{"compound": "Sc₃PtCu₂In₃", "space_group": "P6̄2m", "method": "r2SCAN meta-GGA", "states at the Fermi level [per eV per atom]": 0.51}